DFT results

MgC2 [P42/mnm], +1.6% biaxial strain in the (110) plane, other dimensions held | r2SCAN (remark: without LO-TO splitting) | highest optical phonon frequency at Γ: 1975 cm-1
ordered InAs$_{0.25}$Sb$_{0.75}$ [Pmm2, #25], +2% biaxial (001) strain at constant perpendicular cell length | r2SCAN | softest optical mode frequency at q = 0 (negative if unstable): 42.97 cm-1
Ag$_{2}$ZrP$_{2}$ [P-3m1, #164] | PBEsol | single-crystal elastic constant C33: 161.7 GPa | single-crystal elastic constant C44: 61.92 GPa | ν$_{H}$: 0.312 | longitudinal wave speed c$_{L}$ in a polycrystal: 5.249 km/s | speed of sound (shear waves, polycrystal): 2.743 km/s | Debye temperature Θ$_{D}$ from the average sound velocity: 350.2 K
Co$_{4}$Al$_{5}$Si$_{3}$ [P-43m, #215] | vdW-DF | DOS within ~0.4 eV of E$_{F}$: 0.683 states/eV per atom
Hf$_{2}$NbAg [P4/mmm, #123] | PBEsol (remark: without LO-TO splitting) | highest optical phonon frequency at Γ: 194 cm-1
SrPbCl$_{4}$ [P4/mmm, #123] | optB88-vdW | ΔE$_{f}$: -2.1 eV/atom
CdI2-type hafnium diselenide, uniaxially strained by -1.6% along [11-20] | r2SCAN+D3(BJ) | softest optical mode frequency at q = 0 (negative if unstable): 105.2 cm-1
ordered Sc$_{0.5}$In$_{0.25}$Al$_{0.25}$N [P4mm, #99] | PBEsol | atomic volume: 11 Å3/atom
CdZn3Hg2S5Se [Cm], +3.6% biaxial strain in the (001) plane | r2SCAN+SOC | calculated direct band gap: 0.746 eV
La$_{3}$Zn$_{2}$Al [P4/mmm, #123] | WC | DOS within ~0.4 eV of E$_{F}$: 0.920 states/eV per atom
MoCu$_{6}$Zn [P4/mmm, #123] | PBEsol | ΔE$_{f}$: 0.2 eV/atom
RuPt$_{2}$Li [P4/mmm, #123] | PET-OMAD-S (machine-learned potential) | compression modulus: 128 GPa
ZrIrCu [Cmcm], at 5 GPa | r2SCAN | softest optical mode frequency at q = 0 (negative if unstable): 96.27 cm-1
Pt$_{3}$Cu$_{2}$ [R-3m, #166], at 16 gigapascals | PBEsol (remark: without LO-TO splitting) | highest optical phonon frequency at Γ: 284 cm-1
TiMn2O6 [P-31m] | SevenNet-0 (machine-learned potential) (remark: not the ground state) | softest optical mode frequency at q = 0 (negative if unstable): 131.7 cm-1
CaIrSn [P4/nmm], at 3 GPa | PBEsol | softest optical mode frequency at q = 0 (negative if unstable): 88.57 cm-1